First-principles data

nitrogen vacancy with an added hydrogen atom near the interface of Si₃N₄ deposited on the polar faces of GaN, 1.4 Å into the GaN from interface 1, the Ga face, (0001), of GaN against Si3N4 by TASK (remark: one site in one model; one charge is only metastable; the passivant doesn't stay bonded at the defect; its depth differs with its charge; the same calculation in HSE06 missed its lab check) => transition level above valence band of GaN (+3/+2) -0.54 eV
Ga DB (N_3 back-bonds) with added Br, SiO₂ on polar GaN, near-interface, 0.7 Å into the GaN from interface 1, the Ga face, (0001), of GaN against SiO2 by HISS (remark: one site in one model; a lower structure may be missing; the passivant also bonds to other atoms; the passivant doesn't stay bonded at the defect; the defect moves or rebonds away from this site; the same calculation in HSE06 missed its lab check) => transition level above valence band of GaN (+2/0) 0.95 eV
O interstitial near where HfO₂ meets the (0001) face of GaN, 4.4 Å into the amorphous HfO2 from interface 2, the N face, (000-1), of GaN against HfO2, bonded to 3 Hf + 1 O at charge 0, bonded to 4 Hf at charge -2 by HISS (remark: one site in one model; a metastable level in HSE06; includes a wider rearrangement of the stack; not converged with the cell's size; the same calculation in HSE06 missed its lab check) => transition level above valence band of GaN (0/-1) 1.57 eV
Ga-site vacancy close to the Al₂SiO₅/GaN(0001) interface, 6.1 Å into the GaN from interface 1, the Ga face, (0001), of GaN against Al2SiO5, at a site bonded to 4 N by HSE06 (remark: one site in one model; a metastable level; a broken-symmetry spin state; this method missed its lab check) => transition level above valence band of GaN (+1/0) 0.69 eV, transition level below conduction band of GaN (+1/0) 2.52 eV, transition level above valence band of amorphous Al2SiO5 (+1/0) 1.47 eV, transition level below conduction band of amorphous Al2SiO5 (+1/0) 4.24 eV
F on N's site near the interface of Al2O3 on GaN(0001), 6.2 Å into the GaN from interface 1, the Ga face, (0001), of GaN against Al2O3 by r²SCAN (remark: one site in one model; the same calculation in HSE06 missed its lab check) => transition level above valence band of GaN (+2/0) 2.04 eV
a Ga vacancy near the interface of pseudomorphic Al0.5Ga0.5N on GaN(0001), 1.0 Å into the Al0.5Ga0.5N from interface 2, the N face, (000-1), of GaN against Al0.5Ga0.5N, at a site bonded to 4 N by r²SCAN (remark: one site in one model; one charge is only metastable; the defect moves or rebonds away from this site; the same calculation in HSE06 missed its lab check) => transition level above valence band of GaN (+4/+3) -0.58 eV, transition level above valence band of GaN (+3/0) -0.12 eV
V_Al near the Al₀.₂₅Ga₀.₇₅N/GaN(0001) interface, with the Al₀.₂₅Ga₀.₇₅N pseudomorphic, 4.2 Å into the Al0.25Ga0.75N from interface 1, the Ga face, (0001), of GaN against Al0.25Ga0.75N, at a site bonded to 4 N by TASK (remark: one site in one model; the same calculation in HSE06 missed its lab check) => transition level above valence band of GaN (0/-1) 0.95 eV, transition level above valence band of GaN (-1/-2) 1.34 eV, transition level above valence band of GaN (-2/-3) 1.69 eV